Substitutional Ta on the Ca site in CaGaSiSr (Amm2, #38) (sublattice concentration 1/7) was studied in r2SCAN+SOC, where its density of states within about 0.4 eV of the Fermi energy equals 0.426 states/eV per atom.
a (100)-oriented LaMgNO surface (Pca2₁, #29) (11.4 Å slab) was studied in SevenNet-l3i5 (machine-learned potential), where its γ_surf equals 0.81 J/m².
Mg₃O₈V₂ (Cmce, #64) was studied in r2SCAN meta-GGA, where its ΔH_f equals -2.84 eV atom⁻¹.
a (001)-oriented Ni₂PdSn₄ surface (C2/m, #12) (10.1 Å slab) was studied in SG4, where its work function φ equals 4.20 eV.
Within r2SCAN+SOC, the (010) surface of KTl2Br3 (Immm) (16.4 Å film) (remark: doubtful: it includes the strain energy of another functional's geometry) is found to have a γ_surf of 0.11 J/m².
A neutral O interstitial in Cu₃Te₄Zn (P-43m, #215) (vs. pure elements, 32 atoms/cell) was studied in MACE-MPA-0 (machine-learned potential), where its E_form equals -1.14 eV.
Within DFT (PBEsol), AgSe₅Sn₄ (I4/m, #87) is found to have a lowest zone-center optical phonon frequency (negative if imaginary) of 31.21 cm^-1.
BaNi₄SrZn₆ (Amm2, #38) was studied in TM, where its density of states within about 0.4 eV of the Fermi energy equals 0.572 states/eV per atom.
Within PBEsol+SOC, the (001) surface of K2NiCl4 (I4/mmm) (15.0 Å film) is found to have a total magnetic moment per atom of 0.09 Bohr magnetons per atom.
Within PET-MAD-S 1.6 (machine-learned potential), AgCuHgS₄Si (I-4, #82) is found to have a modulus of rigidity (Hill average) of 21.23 GPa, a Young's modulus (Voigt–Reuss–Hill average) of 57.57 GPa, an elastic constant C11 of 87.02 GPa, an elastic constant C12 of 60.68 GPa, an elastic constant C13 of 57.00 GPa and an elastic constant C33 of 78.47 GPa.
As₃B₂Ga₄Sb₃ (P3m1, #156) was studied in r2SCAN meta-GGA, where its ΔH_f equals 0.10 eV atom⁻¹.
a (100)-oriented arsenopyrite-type P₂Rh surface (15.8 Å slab) was studied in HSE06 hybrid DFT, where its computed minimum vertical band gap equals 0.536 eV.